Computed values

Task: estimate the PBE+D3 result for hexagonal BaCl2 (uniaxially strained by -1.5% along [11-20]).
Answer: lowest optical phonon at the zone centre (negative if imaginary) 37.36 cm⁻¹

Task: estimate the r2SCAN result for NaAlSi (P4/nmm).
Answer: lowest optical phonon at the zone centre (negative if imaginary) 112.5 cm⁻¹

Task: estimate the PBEsol result for a sheet of InTe.
Answer: lowest optical phonon at the zone centre (negative if imaginary) 30.57 cm⁻¹

Q: What does PET-OMat-S (machine-learned potential) give for TaTiSi2 (Cmmm) (-3% biaxial strain in the (001) plane, other dimensions held)?
A: The lowest optical phonon at the zone centre (negative if imaginary) is -26.22 cm⁻¹.

Task: estimate the PBEsol result for BeCd3Zn2S6 (P3m1).
Answer: lowest optical phonon at the zone centre (negative if imaginary) 30.46 cm⁻¹, mean electronic relative permittivity 6.114 and long-wavelength refractive index (mean over directions) 2.473

Task: estimate the r²SCAN+rVV10 result for Sn2InTaO6 (P4/mmm).
Answer: lowest optical phonon at the zone centre (negative if imaginary) -229.8 cm⁻¹

Task: estimate the PBEsol result for ScInAl2N4 (P-42m).
Answer: lowest optical phonon at the zone centre (negative if imaginary) 167.1 cm⁻¹, mean electronic relative permittivity 6.010, long-wavelength refractive index (mean over directions) 2.452 and birefringence (extraordinary less ordinary index) 0.061

Q: What does PET-MAD-S 1.6 (machine-learned potential) give for SnGe5Te6 (Pm)?
A: The lowest optical phonon at the zone centre (negative if imaginary) is 38.40 cm⁻¹.

Task: estimate the r2SCAN result for a sheet of WMoTe4 (+2% biaxial strain in its plane).
Answer: lowest optical phonon at the zone centre (negative if imaginary) 71.33 cm⁻¹

Task: estimate the PBE result for YSi3 (Pm-3m) (under 10 GPa pressure).
Answer: lowest optical phonon at the zone centre (negative if imaginary) -107.6 cm⁻¹

Task: estimate the MACE-MPA-0 (machine-learned potential) result for HfSiC2 (P63mc) (remark: doubtful: it relaxed to a cell whose proportions differ from the given one's by over 8%).
Answer: lowest optical phonon at the zone centre (negative if imaginary) 57.87 cm⁻¹

Q: What does MACE-MPA-0 (machine-learned potential) give for Mg2PbSi (P63/mmc)?
A: The lowest optical phonon at the zone centre (negative if imaginary) is -94.37 cm⁻¹.

Q: What does MACE-MPA-0 (machine-learned potential) give for TaNbS5 (Cm)?
A: The lowest optical phonon at the zone centre (negative if imaginary) is 41.07 cm⁻¹.

Q: What does MACE-MPA-0 (machine-learned potential) give for ordered PdIn0.5Al1.5 (Fmm2)?
A: The lowest optical phonon at the zone centre (negative if imaginary) is 81.06 cm⁻¹.

Task: estimate the MACE-MPA-0 (machine-learned potential) result for ordered CsCl0.6Br0.4 (Cmmm).
Answer: lowest optical phonon at the zone centre (negative if imaginary) 18.55 cm⁻¹

Q: What does PBEsol give for PtNiAl2 (P4/mmm) (under +3.38% shear between [010] and [001])?
A: The lowest optical phonon at the zone centre (negative if imaginary) is 107.6 cm⁻¹.

Q: What does PET-OMat-S (machine-learned potential) give for MgAuP (P-62m)?
A: The lowest optical phonon at the zone centre (negative if imaginary) is -70.67 cm⁻¹.

Q: What does PBE+D3(BJ) give for ordered WSe1.5Te0.5 (P-3m1)?
A: The lowest optical phonon at the zone centre (negative if imaginary) is 17.13 cm⁻¹.

Task: estimate the PET-OMAD-S (machine-learned potential) result for cubic LaAlO3 (Pm-3m).
Answer: lowest optical phonon at the zone centre (negative if imaginary) 110.8 cm⁻¹

Q: What does EAM (force field) give for PtCuAl3 (P3m1) (+1% (0001) biaxial strain)?
A: The lowest optical phonon at the zone centre (negative if imaginary) is 57.01 cm⁻¹.

Q: What does MACE-MPA-0 (machine-learned potential) give for Sr2NbSnO6 (I4/m)?
A: The lowest optical phonon at the zone centre (negative if imaginary) is -80.49 cm⁻¹.

Q: What does SevenNet-l3i5 (machine-learned potential) give for Zr4CdSnC2 (P-6m2)?
A: The lowest optical phonon at the zone centre (negative if imaginary) is 48.90 cm⁻¹.

Q: What does r2SCAN give for famatinite-type Ga0.75Al0.25As (+1.5% biaxial (100) strain at constant perpendicular cell length)?
A: The lowest optical phonon at the zone centre (negative if imaginary) is 86.32 cm⁻¹.

Q: What does r2SCAN give for cubic RbCaF3?
A: The lowest optical phonon at the zone centre (negative if imaginary) is 65.00 cm⁻¹, the mean electronic relative permittivity is 2.078, the long-wavelength refractive index (mean over directions) is 1.442 and the birefringence (extraordinary less ordinary index) is 0.000.

Q: What does PET-OMAD-S (machine-learned potential) give for an isolated sheet of InI (uniaxial strain εyy = +0.5%, y in-plane and ⊥ shortest lattice vector)?
A: The lowest optical phonon at the zone centre (negative if imaginary) is 24.47 cm⁻¹.

Task: estimate the WC result for rhombohedral Sb (+2.25% biaxial (0001) strain at constant perpendicular cell length).
Answer: lowest optical phonon at the zone centre (negative if imaginary) 82.19 cm⁻¹

Q: What does SevenNet-l3i5 (machine-learned potential) give for ScGe2TaO6 (Fm-3m)?
A: The lowest optical phonon at the zone centre (negative if imaginary) is -289.6 cm⁻¹.

Task: estimate the PET-MAD-S 1.6 (machine-learned potential) result for HgZnS2 (P63mc).
Answer: lowest optical phonon at the zone centre (negative if imaginary) 20.98 cm⁻¹

Task: estimate the optB88-vdW result for ZnGeS2 (P4mm).
Answer: lowest optical phonon at the zone centre (negative if imaginary) -75.48 cm⁻¹

Task: estimate the MACE-MPA-0 (machine-learned potential) result for wurtzite InSb (+1% biaxial (11-20) strain at constant perpendicular cell length).
Answer: lowest optical phonon at the zone centre (negative if imaginary) 36.96 cm⁻¹

Task: estimate the vdW-DF result for MoZrN2 (P4/mmm).
Answer: lowest optical phonon at the zone centre (negative if imaginary) -120.0 cm⁻¹

Task: estimate the PBE result for hcp Y.
Answer: lowest optical phonon at the zone centre (negative if imaginary) 89.13 cm⁻¹